Calculated properties

[r2SCAN+rVV10] freestanding HfO2 membrane with (110) faces and 8 cation layers, derived from the cubic Fm-3m polymorph, H2O uptake: 2 per 36 Å² per face (remark: not checked against measurements; the film left that phase as it relaxed, and what it became depends on the search): slab energy in excess of the bulk crystal and free H2O at 0 K, divided by the total area of both surfaces = -0.264 J/m2, E_rel w.r.t. monoclinic P21/c bulk and H2O(g) at 0 K = 129.2 meV per cation
[r2SCAN+rVV10] vacuum-separated ZrO2 (011) slab containing 8 cation planes and constructed from the non-centrosymmetric orthorhombic structure (space group Pca2_1), 1 × (2 F in place of one O) on each side of the 38 Å² cell, polar c-axis, sides named by the as-cut polarization direction (remark: not checked against measurements; the film left that phase as it relaxed, and what it became depends on the search): slab excess energy over the bulk crystal and isolated HF and H2O at 0 K, divided by the combined area of both faces = 0.609 J/m2, ΔE vs. bulk m-phase (P21/c) and free HF and H2O at 0 K = 214.5 meV per cation, ΔE_vac (P+ surface minus P− surface) = -0.11 eV